crystal & space group & theory & calculated E$_{g}$ [eV] \\
\hline
ZrNb3O6 & R-3 & evGW0@r2SCAN & 2.1 \\
ordered AuIn$_{0.5}$Ga$_{0.5}$S$_{2}$ & I$\bar{4}$2m & LMBJ & 0.5 \\